Simulation summary

[ωB97X-D3(BJ)] gaseous PtH(PH2)Cl2(CO) (remark: a species has a lower, rearranged form): μ_tot = 6.35 D
[ωB97X-D3(BJ)] gaseous CH3SiH(CH3)SiHClCH3: μ_tot = 1.69 D
[ωB97X-D3(BJ)] gaseous WH(SiHF2)Cp2: μ_tot = 6.18 D
[ωB97X-D3(BJ)] gaseous RuCpBr(CO)2: μ_tot = 5.91 D
[ωB97X-D3(BJ)] gaseous Ta(CH3O)4(NH2): μ_tot = 1.56 D
[ωB97X-D3(BJ)] gaseous Hf(CH3C(O)O)F3: μ_tot = 4.50 D
[rev-vdW-DF2] gaseous HfC14H28O5, the monomer of Hf2(acac)2(OiPr)6, from the crystal with space group P-1, 1 formula unit per primitive cell, hypothetical packing copied from the Zr analogue: total dipole moment μ_tot = 2.81 D, lowest vibrational frequency in the harmonic approximation = 7 1/cm
[ωB97X-D3(BJ)] gaseous RhO(hfac)(CO)2, hfac: hexafluoroacetylacetonate (remark: a species has a lower, rearranged form): μ_tot = 1.47 D
[rev-vdW-DF2] gaseous Co(C6H12N3OS)3 (C6H12N3OS has SMILES CN(C)C(=O)N=C([S-])N(C)C), from the crystal with space group P21/c, 4 formula units per primitive cell: total dipole moment μ_tot = 2.23 D, average cobalt–oxygen bond length = 1.936 angstrom, average cobalt–sulfur bond length = 2.191 angstrom
[rev-vdW-DF2] gaseous Nb2(C3H9NSi)2(NMe2)6 (C3H9NSi has SMILES C[Si](C)(C)[N-2]), from the crystal with space group P-1, 6 formula units per primitive cell, hypothetical packing copied from the Ta analogue: total dipole moment μ_tot = 1.12 D, average niobium–nitrogen bond length = 2.044 angstrom, ⟨d(Nb–Nb)⟩ for bridged pairs = 3.171 angstrom
[ωB97X-D3(BJ)] gaseous Ti(SiH3)(CH3)Cp2: μ_tot = 3.56 D
[rev-vdW-DF2] gaseous C14H29BN2 (SMILES C#CB(N(C(C)C)C(C)C)N(C(C)C)C(C)C), from the crystal with space group Pbca, 8 formula units per primitive cell: total dipole moment μ_tot = 1.31 D, average boron–carbon bond length = 1.552 angstrom, average boron–nitrogen bond length = 1.442 angstrom
[ωB97X-D3(BJ)] gaseous Sc(HCOO)(MeCp)2: μ_tot = 0.12 D
[rev-vdW-DF2] gaseous Mn(C5H5)(C3H4)(CO)2 (C3H4 has SMILES C=C=C), from the crystal with space group P21/c, 8 formula units per primitive cell: total dipole moment μ_tot = 3.68 D, average manganese–carbon bond length = 2.045 angstrom
[ωB97X-D3(BJ)] gaseous Sc(Me-amd)(HCOO)Cp, Me-amd: N,N'-dimethylacetamidinate: μ_tot = 3.24 D
[ωB97X-D3(BJ)] gaseous SiH2FN(CH3)2: μ_tot = 2.10 D
[rev-vdW-DF2] gaseous Ni(hfac)2(MeCN)2, from the crystal with space group Cmce, 2 formula units per primitive cell: total dipole moment μ_tot = 0.14 D, average nickel–nitrogen bond length = 2.011 angstrom, average nickel–oxygen bond length = 2.027 angstrom
[rev-vdW-DF2] gaseous Bi(C8H18PS2)3 (C8H18PS2 has SMILES CC(C)CP(=S)([S-])CC(C)C), from the crystal with space group P21/c, 4 formula units per primitive cell: total dipole moment μ_tot = 0.43 D, average bismuth–sulfur bond length = 2.823 angstrom
[ωB97X-D3(BJ)] gaseous Mo(SiH3O)(SiH3)Cl3: μ_tot = 3.82 D
[ωB97X-D3(BJ)] gaseous MoH(OH)I4: μ_tot = 1.89 D
[rev-vdW-DF2] gaseous Mo(C5H8N2)(CO)5 (C5H8N2 has SMILES Cn1[c-][n+](C)cc1), from the crystal with space group Cc, 4 formula units per primitive cell, hypothetical packing copied from the Cr analogue: total dipole moment μ_tot = 8.33 D, lowest vibrational frequency in the harmonic approximation = 23 1/cm, average molybdenum–carbon bond length = 2.075 angstrom
[rev-vdW-DF2] gaseous Ga2(tBu)4(CH5N2)2 (CH5N2 has SMILES C[N-]N), from the crystal with space group P21/c, 2 formula units per primitive cell, hypothetical packing copied from the Al analogue, an ordered model of a disordered crystal: total dipole moment μ_tot = 0.00 D, lowest vibrational frequency in the harmonic approximation = 31 1/cm, average gallium–nitrogen bond length = 2.031 angstrom, average gallium–carbon bond length = 2.031 angstrom
[ωB97X-D3(BJ)] gaseous SiCl3OC(CH3)(O): μ_tot = 2.56 D
[ωB97M-V without VV10//ωB97X-D3(BJ)] gaseous SeMe(NiPr2), name: (diisopropylamido)(methyl)selenium: μ_tot = 0.86 D
[ωB97X-D3(BJ)] gaseous Rh(PF3)4: μ_tot = 0.02 D
[ωB97X-D3(BJ)] gaseous Ru(OOH)Cl3: μ_tot = 3.36 D
[ωB97M-V without VV10//ωB97X-D3(BJ)] gaseous B(NH2)(NHtBu)2, name: aminobis(tert-butylamino)borane: μ_tot = 0.20 D
[rev-vdW-DF2] gaseous Fe(C10H16N)2 (C10H16N has SMILES CC(C)(C)NCc1ccc[cH-]1), from the crystal with space group P21, 2 formula units per primitive cell: total dipole moment μ_tot = 0.42 D, average iron–carbon bond length = 2.041 angstrom
[rev-vdW-DF2] gaseous Ag4(C6H14PSSe)4 (C6H14PSSe has SMILES CC(C)P(=S)([Se-])C(C)C), from the crystal with space group P21/c, 4 formula units per primitive cell, an ordered model of a disordered crystal: total dipole moment μ_tot = 0.05 D, average silver–sulfur bond length = 2.512 angstrom, average silver–selenium bond length = 2.631 angstrom, ⟨d(Ag–Ag)⟩ for bridged pairs = 2.995 angstrom
[ωB97M-V without VV10//ωB97X-D3(BJ)] gaseous YEt2(NH2), name: amidodiethylyttrium: μ_tot = 1.39 D
[ωB97M-V without VV10//ωB97X-D3(BJ)] gaseous NbCl5(SMe2), name: pentachloro(dimethyl sulfide)niobium: μ_tot = 4.46 D
[ωB97X-D3(BJ)] gaseous ScClI2: μ_tot = 0.21 D